Simulation summary

When monoclinic iron molybdenum oxide Fe₂MoO₆ (No. 14) is calculated with r2SCAN+U, the maximum local magnetic moment is 3.79 μB, the saturation magnetisation μ_0M_s is 0.00 T and the energy advantage of parallel spin alignment over the best alternative arrangement is -218 meV per magnetic atom.
We ran r2SCAN+U+rVV10 on monoclinic nickel tungsten oxide NiW₂O₇ (No. 9) and found that its maximum local magnetic moment is 1.67 μB, its saturation magnetisation μ_0M_s is 0.00 T and its energy advantage of parallel spin alignment over the best alternative arrangement is -0.6 meV per magnetic atom.